Simulation summary

| Compound | Symmetry | System | Functional | Remark | Substitution energy [eV] |
|---|---|---|---|---|---|
| Ga3Al3PAs5 | P1 | Si substituting for As (site 2 of 5), 1 in 10 | DFT-PBEsol | - | 1.8 |
| Ba4NiSbO8 | P2/m | Sr substituting for Ba (site 2 of 2), 1 in 8 | DFT-PBEsol | doubtful: it relaxed to a cell whose proportions differ from the given one's by over 8% | -0.1 |
| MgRh2NiC | P4/mmm | Ru substituting for Rh, 1 in 12 | hybrid DFT (HSE06) | - | 0.9 |
| AgCd2AlTe4 | I-42m | Bi substituting for Te, 1 in 16 | DFT (r2SCAN) | - | 1.9 |
| Mg3Cd3Se4Te2 | P3m1 | Sb substituting for Te (next to 4 Cd), 1 in 8 | DFT-PBEsol | - | 1.4 |
| Sb₈Se₃ | #12 | selenium-site sulfur (3-fold site), 1 of 9 replaced | PET-OMat-S (machine-learned potential) | doubtful: it includes the strain energy of another functional's geometry | 0.2 |
| Ru₂GeSi | #225 | ruthenium-site cobalt, 1 of 16 replaced | DFT-PBEsol | - | 0.8 |
| Nb₂TiSe₆ | - | selenium-site arsenic (next to 1 Nb and 2 Ti) in a sheet, 1 of 18 replaced | r2SCAN-L | doubtful: it includes the strain energy of another functional's geometry | 1.2 |
| Co₆SiGe₂ | #189 | germanium-site aluminum, 1 of 6 replaced | hybrid DFT (HSE06) | doubtful: it includes the strain energy of another functional's geometry | -2.5 |
| D88 Zr₅Si₃ | - | zirconium-site molybdenum (8-fold site), 1 of 20 replaced | DFT-PBEsol | - | 0.5 |
| MgZn6Te7 | R3m | Ga substituting for Zn (site 5 of 6), 1 in 18 | vdW-DF-cx | doubtful: it includes the strain energy of another functional's geometry | 1.0 |
| Ti3TaRu2 | P4/mmm | Mo substituting for Ta, 1 in 4 | DFT (r2SCAN) | - | 0.1 |